First-principles data

DFT (LDA) gives the (11-20) surface plane of ordered Si0.5Ge0.5 (P3m1) (4.0 Å film, hydrogen-capped) an E_vac − E_CBM of 3.12 eV.
PBE0@PBE gives the (010) surface of Ga2AlN3 (Immm) (4.2 Å film) an E_vac − E_CBM of 2.50 eV.
DFT (r2SCAN) gives a thin film exposing the (0001) face of silicon nitride (Si3N4) (about 7 Å thick, with Sb for the outermost N) a valence band maximum below the vacuum level of 5.43 eV.
WC gives the (110) surface plane of double perovskite MoZnBa2O6 (5.8 Å film) a valence band maximum below the vacuum level of 5.16 eV.
In experiments on Ta2O5 (β), the formation enthalpy is -489 kcal/mol (powder, 298.15 K, combustion bomb calorimetry). DFT (r2SCAN) predicts that tantala (Ta2O5) (Pbam) (remark: doubtful: it includes the strain energy of another functional's geometry) has a formation energy per atom of -3.00 eV per atom.
PW91 predicts that the (0001) surface plane of Pt2Si3 (P63/mmc) (6.0 Å film) (remark: doubtful: it includes the strain energy of another functional's geometry) has a surface energy σ of 1.10 J/m².
DFT-PBE predicts that Pd2GeSi (Pmn21) has a DOS within ~0.4 eV of EF of 0.267 states/eV per atom.
DFT-PBEsol gives the (010) surface of Sc2TiSiO7 (Cm) (8.8 Å film) (remark: doubtful: it includes the strain energy of another functional's geometry) a surface energy σ of 1.32 J/m².